Computed values

crystal	space group	case	functional	remark	result
gas-phase dissociative electron attachment e⁻ + CF2=CFCH=CH2 → CH2CHCCF2⁻ + F	-	parent molecule: 1,1,2-trifluoro-1,3-butadiene	r2SCAN-D4//ωB97X-D3(BJ)	not checked against measurements	0 K thermochemical limit for the reaction 3.12 eV
3C-silicon carbide	F-43m	Ti_i defect, q = +4, defect density 1×10²⁰ cm⁻³, RTA at 300 K, without phonon-carrier scattering	PBEsol (partly with r2SCAN force constants) + T-matrix and Boltzmann transport	the same calculation in r2SCAN missed its lab check on dopants that give free carriers; the defect's scattering is probably a little low; may not be converged in the phonon mesh; from a small supercell, whose images affect the defect strongly	vibrational frequency below which modes carry 50% of the phonon heat flux 2.6 THz; cutoff phonon mean free path for 50% accumulation of κ_lat 1300 nm